{"compound": "Si-doped wurtzite Al0.75Sc0.25N with Si on 6.25% of cation sites and charge-compensating vacancies on 2.08% of cation sites", "system": "(0001) thin film under 0% biaxial strain, one quasirandom Al32Sc12Si3N48 supercell", "method": "r2SCAN+rVV10", "remark": "not checked against measurements", "piezoelectrically stiffened longitudinal sound velocity along the c axis [km s⁻¹]": 9.26}